First-principles data

TaNb2W in Fm-3m was studied in r2SCAN, where its permittivity at 633 nm (ε1) equals 0.03 and its permittivity at 633 nm (ε2) equals 21.

Within r2SCAN, Y4Ga2Sn5 in P2/m is found to have a permittivity at 633 nm (ε1) of -0.79 and a permittivity at 633 nm (ε2) of 23.

Within r2SCAN, Ti5Al11 in P4mm is found to have a permittivity at 633 nm (ε1) of 2.7 and a permittivity at 633 nm (ε2) of 24.

Within r2SCAN, YAl in Cmcm is found to have a permittivity at 633 nm (ε1) of -3.3 and a permittivity at 633 nm (ε2) of 19.

Within r2SCAN, ZrPdGa2 in P4/mmm is found to have a permittivity at 633 nm (ε1) of -0.82 and a permittivity at 633 nm (ε2) of 16.

LaIr2B2C in I4/mmm was studied in r2SCAN, where its permittivity at 633 nm (ε1) equals 4.1 and its permittivity at 633 nm (ε2) equals 14.

Within r2SCAN, YPd6Zn in P4/mmm is found to have a permittivity at 633 nm (ε1) of 4.5 and a permittivity at 633 nm (ε2) of 17.

MoMnPt2 in P4/mmm was studied in r2SCAN, where its permittivity at 633 nm (ε1) equals 4.1 and its permittivity at 633 nm (ε2) equals 33.

La2Pt4GaSn3 in P-4m2 was studied in r2SCAN, where its permittivity at 633 nm (ε1) equals -2.1 and its permittivity at 633 nm (ε2) equals 12.

Within r2SCAN, Tb5Mg24 in I-43m is found to have a permittivity at 633 nm (ε1) of -18 and a permittivity at 633 nm (ε2) of 18.

Y4CuAg2Zn in R-3m was studied in r2SCAN, where its permittivity at 633 nm (ε1) equals -2.5 and its permittivity at 633 nm (ε2) equals 8.9.

CoGa3 in Pnma was studied in r2SCAN, where its permittivity at 633 nm (ε1) equals 9.7 and its permittivity at 633 nm (ε2) equals 22.

Within r2SCAN, HfZrAs2Se2 in Imm2 is found to have a permittivity at 633 nm (ε1) of 6.4 and a permittivity at 633 nm (ε2) of 14.

Within r2SCAN, LaY5S6 in C2/m is found to have a permittivity at 633 nm (ε1) of -6.3 and a permittivity at 633 nm (ε2) of 2.0.

Within r2SCAN, Ni2FeGa in P4/mmm is found to have a permittivity at 633 nm (ε1) of -2.2 and a permittivity at 633 nm (ε2) of 24.

Within r2SCAN, Sc5Ir4Pd in P4/mmm is found to have a permittivity at 633 nm (ε1) of -8.0 and a permittivity at 633 nm (ε2) of 12.

Ca2Cu3Ga4Si in P-4m2 was studied in r2SCAN, where its permittivity at 633 nm (ε1) equals -1.6 and its permittivity at 633 nm (ε2) equals 16.

SrGa2 in P6/mmm was studied in r2SCAN, where its permittivity at 633 nm (ε1) equals -2.6 and its permittivity at 633 nm (ε2) equals 15.

ScCuGa2 in Pnma was studied in r2SCAN, where its permittivity at 633 nm (ε1) equals 7.4 and its permittivity at 633 nm (ε2) equals 33.

La5AgAu4 in P4/mmm was studied in r2SCAN, where its permittivity at 633 nm (ε1) equals -4.5 and its permittivity at 633 nm (ε2) equals 18.

Within r2SCAN, LaIr6Sn4 in P-6m2 is found to have a permittivity at 633 nm (ε1) of 4.9 and a permittivity at 633 nm (ε2) of 23.

Within r2SCAN+rVV10, HfSnBi in P4/nmm is found to have a permittivity at 633 nm (ε1) of 10 and a permittivity at 633 nm (ε2) of 20.

LaRh4Cu in P-6m2 was studied in r2SCAN, where its permittivity at 633 nm (ε1) equals -9.2 and its permittivity at 633 nm (ε2) equals 28.

Y3Rh2Zn9 in Immm was studied in r2SCAN, where its permittivity at 633 nm (ε1) equals -12 and its permittivity at 633 nm (ε2) equals 15.

Within r2SCAN, LaAu2Zn in Pnma is found to have a permittivity at 633 nm (ε1) of -6.1 and a permittivity at 633 nm (ε2) of 19.

Within r2SCAN, ScPd2Al2 in C2/m is found to have a permittivity at 633 nm (ε1) of 0.86 and a permittivity at 633 nm (ε2) of 18.

Within r2SCAN, SrAu5Sb2 in Immm is found to have a permittivity at 633 nm (ε1) of -2.6 and a permittivity at 633 nm (ε2) of 21.

Within r2SCAN, BaOsH9 in P6_3/mmc is found to have a permittivity at 633 nm (ε1) of 4.1 and a permittivity at 633 nm (ε2) of 2.7.

Rb2MgGaSb2 in Ibam was studied in r2SCAN+rVV10, where its permittivity at 633 nm (ε1) equals 11 and its permittivity at 633 nm (ε2) equals 12.

La2IrPt3Al4 in P-4m2 was studied in r2SCAN, where its permittivity at 633 nm (ε1) equals -3.8 and its permittivity at 633 nm (ε2) equals 15.

La2AuGa3Al4 in P-4m2 was studied in r2SCAN, where its permittivity at 633 nm (ε1) equals -1.9 and its permittivity at 633 nm (ε2) equals 29.

ZrAuZn in Immm was studied in r2SCAN, where its permittivity at 633 nm (ε1) equals -6.8 and its permittivity at 633 nm (ε2) equals 26.